Crystal & System & Functional & Remark & ¹¹⁵In nuclear quadrupole coupling constant (C_Q) [MHz] & Electric field gradient asymmetry parameter \\
\hline
low-density a-InGaZnO$_{4}$ (ρ = 5.24 g/cm³) & In atom (bonded to 5 O; 3.53 Å from the defect) at an O vacancy holding one H (charge +1; as H on metal; the missing O was bonded to 1 In, 1 Ga and 1 Zn; nearest metals Zn at 1.8 Å, In at 2.0 Å, Ga at 2.8 Å, Zn at 3.0 Å and Zn at 3.3 Å) & r²SCAN & such values missed their lab check, which had only other elements; a learned potential made the glass; the structure isn't a minimum in HSE06 & -137 & 0.82 \\